fluorinated monoclinic HfO2(001) surface with 7.6 bridging F atoms per nm², surface Hf atom (bonded to 4 O and 2 F, and to C of the adsorbate; 1.1 Å below the adsorbate-free surface's top heavy atom) beside intact adsorbed SiMe3(NHSiMe3), adsorbed at a surface density of 0.95 × 10¹⁴ per cm² / PBEsol ΔSCF on r2SCAN+rVV10 geometries (remark: its lab check passed, but had no case like this; one of several forms of this termination; the surface is metastable, as it has a lower form; its calibration, in a metal, may not carry over; less sure, as electrons probably drifted into a level that the hole pulls down; less sure for a transition metal in a compound) / Hf 4f7/2 binding energy (referenced to the vacuum level of the adsorbate-free surface, calibrated to one measured line) 22.25 eV